Simulation summary

1. diamond cubic silicon [Fd-3m], tin–vacancy pair, in its lowest form at each charge: HSE06 (remark: the spin is unsure) transition level above the valence band top at a hydrostatic volume change of -1.5% (0/-1) 0.698 eV, transition level above the valence band top at a hydrostatic volume change of +1.5% (0/-1) 0.711 eV, transition level above the valence band top at -2% biaxial strain in the (001) plane in the most favourable orientation (0/-1) 0.524 eV, transition level above the valence band top at +2% biaxial strain in the (001) plane in the most favourable orientation (0/-1) 0.508 eV, transition level above the valence band top at -1% strain under uniaxial stress along [110] in the most favourable orientation (0/-1) 0.617 eV, transition level above the valence band top at +1% strain under uniaxial stress along [110] in the most favourable orientation (0/-1) 0.636 eV
2. hexagonal La2O3 [P-3m1], Si on La's site next to interstitial O, in its lowest form at each charge: HSE06 (remark: the pair may not be bound; not checked against measurements) transition level above the valence band top at a hydrostatic volume change of -1.5% (+1/-1) 1.635 eV, transition level above the valence band top at a hydrostatic volume change of +1.5% (+1/-1) 1.664 eV, transition level above the valence band top at -2% biaxial strain in the (001) plane (+1/-1) 1.686 eV, transition level above the valence band top at +2% biaxial strain in the (001) plane (+1/-1) 1.516 eV, transition level above the valence band top at -1% strain under uniaxial stress along [100] in the most favourable orientation (+1/-1) 1.608 eV, transition level above the valence band top at +1% strain under uniaxial stress along [100] in the most favourable orientation (+1/-1) 1.642 eV
3. β-silicon nitride, complex formed by substitutional carbon on the nitrogen site and a vacancy on the nitrogen sublattice, in its lowest form at each charge: HSE06 (remark: not checked against measurements) transition level above the valence band top at a hydrostatic volume change of -1.5% (+2/0) 0.993 eV, transition level above the valence band top at a hydrostatic volume change of +1.5% (+2/0) 1.197 eV, transition level above the valence band top at -2% biaxial strain in the (001) plane (+2/0) 0.754 eV, transition level above the valence band top at +2% biaxial strain in the (001) plane (+2/0) 1.450 eV, transition level above the valence band top at -1% strain under uniaxial stress along [100] in the most favourable orientation (+2/0) 1.061 eV, transition level above the valence band top at +1% strain under uniaxial stress along [100] in the most favourable orientation (+2/0) 1.178 eV
4. m-hafnium oxide, oxygen divacancy, in its lowest form at each charge: HSE06 (remark: the supercell may bias an open shell's anisotropy; its two charges lie on unlike sites or axes; not checked against measurements) transition level above the valence band top at a hydrostatic volume change of -1.5% (+1/0) 4.141 eV, transition level above the valence band top at a hydrostatic volume change of +1.5% (+1/0) 4.120 eV, transition level above the valence band top at -2% biaxial strain in the (001) plane (+1/0) 4.230 eV, transition level above the valence band top at +2% biaxial strain in the (001) plane (+1/0) 4.059 eV, transition level above the valence band top at -1% strain under uniaxial stress along [100] (+1/0) 4.154 eV, transition level above the valence band top at +1% strain under uniaxial stress along [100] (+1/0) 4.101 eV